DFT results

L10 MnAl, point defect Nb_Al, 25% Nb substitution / r²SCAN+SOC / density of states within about 0.4 eV of the Fermi level 0.515 states/eV per atom / net spin moment of the cell 12.01 μB / largest spin moment on one atom 3.386 μB / largest orbital moment on one atom, in size 0.009 μB